First-principles data

With HSE, we obtain for substitutional lithium (6-fold site) in α-B (1 in 48) an energy of substitution of 4.22 eV. With optPBE-vdW, we obtain for RuNi3Al4 (Cmmm) a density of electronic states g(E) within roughly 0.4 eV on either side of the Fermi level of 0.475 states/eV per atom. With PET-OMat-S (machine-learned potential), we obtain for intermetallic Ti10AlGa (C2/m, no. 12) a K_0 of 105 GPa. Calculations on a lead substitutional on germanium in tantalum germanide (TaGe2) (P3212, no. 153) (1 in 18) with GGA-PBEsol yield an energy of substitution of 2.00 eV. With r²SCAN, we obtain for the (11-20) surface of Ba2PdGe (R3m) (4.5 Å film) a γ_surf of 0.57 J/m². With N12-SX, we obtain for the (100) surface of cadmium zinc telluride (Cd4ZnTe5) (I-4, no. 82) (10.1 Å film) an ionisation energy of 5.40 eV. With HSE, we obtain for the (100) surface of InAg2BS4 (I-4, no. 82) (11.1 Å film) a γ_surf of 0.60 J/m². Calculations on the (010) surface of Sc3GeTe2 (C2/c) (18.1 Å film) with GGA-PBEsol yield a calculated band gap of 0.00 eV. With GGA-PBEsol, we obtain for a bromine substitutional on sulfur in In2S2Te (I41md, no. 109) (1 in 12) an energy of substitution of 0.69 eV. Calculations on Ge4SeTe3 (Cm) with rev-vdW-DF2 yield a calculated largest energy gap near the Fermi level of 0.412 eV and a calculated gap between the highest occupied and lowest unoccupied levels of 0.412 eV. With HSE, we obtain for the (11-20) surface of tungsten molybdenum aluminum nitride (WMo2AlN4) (P3m1, no. 156) (7.4 Å film) (remark: doubtful: a missing or small moment may come from starting with too little spin, or none) a calculated band gap of 0.00 eV. With r²SCAN, we obtain for a neutral vacancy on the tin sublattice (site 3 of 3) in intermetallic Ba2RhIr3Sn4 (P-4m2, no. 115) (30-atom cell) a density of electronic states g(E) within roughly 0.4 eV on either side of the Fermi level of 0.527 states/eV per atom. Calculations on a neutral O vacancy (3-fold site) in RbKI2O6 (Pm) (30-atom cell, from the pure elements) with r2SCAN+D3(BJ)-ATM yield an E_f of 1.67 eV. Calculations on intermetallic CrFeRh14 (P4/mmm, no. 123) with r²SCAN (remark: doubtful) yield an a-axis length of 5.361 angstrom and a unit-cell parameter c of 7.582 angstrom. With optPBE-vdW, we obtain for Pd8SbTe2 (C2/m, no. 12) (remark: doubtful: it includes the strain energy of another functional's geometry) a heat of formation of -0.26 eV atom⁻¹. Calculations on a zinc substitutional on indium (site 2 of 6) in In6Se5S (P3m1, no. 156) (1 in 18) with DD-RSH-CAM yield a largest atomic spin magnetic moment of 0.132 Bohr magnetons. Calculations on a bismuth substitutional on tin (next to 2 S and 4 Te) in Sn3TiS4Te4 (C2, no. 5) (1 in 6) with HISS yield a density of electronic states g(E) within roughly 0.4 eV on either side of the Fermi level of 0.203 states/eV per atom. With GGA-PBEsol, we obtain for a cobalt substitutional on aluminum in K2H2AlOF5 (Cmcm, no. 63) (1 in 4) a total magnetic moment per cell of 4 Bohr magnetons and a largest atomic spin magnetic moment of 3.043 Bohr magnetons. With r2SCAN+rVV10, we obtain for a cobalt substitutional on copper (site 2 of 2) in barium copper oxide (BaCu3O4) (Cmmm, no. 65) (1 in 12) an energy of substitution of -0.47 eV. Calculations on the (001) surface of calcium titanium fluoride (CaTiF6) (Fm-3m, no. 225) (4.1 Å film) with GW (G₀W₀@PBEsol) yield a calculated band gap of 10.47 eV. Calculations on a neutral vacancy on the indium sublattice (site 1 of 6) in In3Se2S (P3m1, no. 156) (36-atom cell) with SCAN+rVV10 (remark: doubtful: the moment doesn't fit the electron count, so bands are partly filled on this k-mesh) yield a total magnetic moment per cell of 0.556 Bohr magnetons and a largest atomic spin magnetic moment of 0.061 Bohr magnetons. Calculations on a sulfur substitutional on phosphorus (site 2 of 5) in Ga2In4P5As (Cm, no. 8) (1 in 15) with GAM (remark: doubtful) yield an energy of substitution of 0.21 eV. Calculations on the (110) surface of ScHfRuCo (F-43m) (6.7 Å film) with r²SCAN yield a γ_surf of 2.29 J/m². Calculations on the (11-20) surface of Ga3InP3Sb (P3m1, no. 156) (10.1 Å film) with mBEEF (remark: doubtful: it includes the strain energy of another functional's geometry) yield a γ_surf of 0.47 J/m². Calculations on radium calcium antimonide (RaCa2Sb2) (P-3m1, no. 164) with PET-MAD-S 1.6 (machine-learned potential) yield a heat of formation of -1.23 eV atom⁻¹. Calculations on a rhenium substitutional on aluminum (4-fold site) in brownmillerite Al2Ca2O5 (1 in 8) with r²SCAN yield a total magnetic moment per cell of 2 Bohr magnetons. With GGA-PBEsol, we obtain for the (110) surface of intermetallic Ta2MoCo (P4/mmm, no. 123) (8.9 Å film) an E_vac − E_F of 4.70 eV. Calculations on the (101) surface of titanium antimonide (Ti5Sb3) (I4/mcm, no. 140) (9.6 Å film) with HSE yield an E_vac − E_F of 4.09 eV. With r²SCAN, we obtain for the (100) surface of potassium cadmium tin sulfide (K2CdSnS4) (I-4, no. 82) (18.1 Å film) a γ_surf of 0.27 J/m². With GGA-PBEsol, we obtain for a neutral In vacancy (next to 1 Bi and 5 Te) in In4BiTe3 (I4/mmm) (32-atom cell, from the pure elements) an E_f of 0.73 eV. Calculations on neutral copper on the ruthenium site in intermetallic RuCu3Zn4 (P4/mmm, no. 123) (32-atom cell) with r2SCAN+SOC yield a density of electronic states g(E) within roughly 0.4 eV on either side of the Fermi level of 0.345 states/eV per atom. Calculations on the (001) surface of sodium osmium oxide (NaOsO3) (Pnma, no. 62) (10.6 Å film) with HSE yield an E_vac − E_F of 4.77 eV.